DFT results

LAK on r²SCAN geometries gives an O atom (bonded to 1 In, 1 Ga and 1 Zn; 3.23 Å from the defect) at interstitial H (charge +1; as a hydroxyl; nearest metals Ga at 2.4 Å, Zn at 2.5 Å, Zn at 2.6 Å, Zn at 3.1 Å and Ga at 3.2 Å) in amorphous In-Ga-Zn-O (In:Ga:Zn = 5:1:3) (remark: such values missed their lab check; a learned potential made the glass; includes a lasting rearrangement of the glass) a ¹⁷O quadrupole coupling constant (C_Q) of 5.01 MHz.